DFT results

crystal, symmetry, system, theory, remark, result
Pb4Cd3S7, Cm, "neutral Cd-on-Pb antisite (site 3 of 4), 42-atom cell", HSE06, -, theoretical widest gap near the Fermi level 1.545 eV; theoretical gap between filled and empty levels 1.545 eV
HfNbWC3, "P3m1, no. 156", -, PET-MAD-S 1.6 (machine-learned potential), without LO-TO splitting, highest zone-center phonon frequency 635 cm-1
V4AuAlC2, "P-6m2, no. 187", "neutral Vac_Al, 32 atoms per supercell", r2SCAN, -, mean outward shift of the defect site's first shell of neighbours -0.011 Å; largest shift of a host atom 0.070 Å
Mg3Ni2Ga, Fd-3m, -, SCAN, -, density of states within about 0.4 eV of the Fermi level 0.445 states/eV per atom